## acac adsorbed on Ru(10-15), acac: acetylacetonate
rev-vdW-DF2 results
nearest surface Ru distance from adsorbate O: 1.98 Å
nearest surface Ru distance from adsorbate C: 2.20 Å
longest intra-adsorbate C-C bond length: 1.51 Å
longest carbon-oxygen bond length in the adsorbate: 1.36 Å